- GeSb2Se4, freestanding sheet: PET-OMat-S (machine-learned potential) average in-plane Young's modulus of the sheet 55.64 N/m
- SnS2, freestanding sheet: PET-MAD-S 1.6 (machine-learned potential) average in-plane Young's modulus of the sheet 85.86 N/m
- CrOCl, freestanding sheet: MACE-MPA-0 (machine-learned potential) average in-plane Young's modulus of the sheet 117.0 N/m
- PbSe, freestanding sheet: PBE average in-plane Young's modulus of the sheet 47.70 N/m
- MoSe2, freestanding sheet: PBEsol average in-plane Young's modulus of the sheet 113.2 N/m
- C, freestanding sheet: r2SCAN average in-plane Young's modulus of the sheet 358.7 N/m
- Ge2Bi2S5, freestanding sheet: PBEsol average in-plane Young's modulus of the sheet 135.8 N/m
- HfSSe, freestanding sheet: LDA average in-plane Young's modulus of the sheet 77.51 N/m